First-principles data

ordered Mg0.4Zn0.6S0.6Te0.4(11-20) surface (No. 160), slab thickness = 8.2 Å | HSEsol | IP: 6.12 eV
Na5H4F(110) surface (No. 12), slab thickness = 9.5 Å | HISS | IP: 5.11 eV